Calculated properties

r²SCAN predicts that AlBN2 [P-4m2] (-1.5% uniaxial strain along [100]) has a calculated minimum direct energy gap of 3.648 eV.

HSE06 gives LiNa2BiBr6 [R3] a calculated minimum direct energy gap of 4.375 eV.

r²SCAN gives the potassium telluride KTe [Pbam] (on the lattice of RbTe) a calculated minimum direct energy gap of 1.089 eV.

HISS predicts that GeSi5C2 [Pmm2] (+2.4% uniaxial strain along [100]) (remark: doubtful) has a calculated minimum direct energy gap of 0.578 eV.

HSE06 predicts that Al2In3AsSb4 [R3m] (at 1.5 GPa) has a calculated minimum direct energy gap of 0.420 eV.

PBEsol+D3 predicts that Cd2Ge2P3Sb [C2] has a calculated minimum direct energy gap of 0.292 eV.

r²SCAN gives HfGeN2O [I4mm] a calculated minimum direct energy gap of 1.301 eV.

LDA gives InGa3Al2As6 [Pmm2] a calculated minimum direct energy gap of 0.550 eV.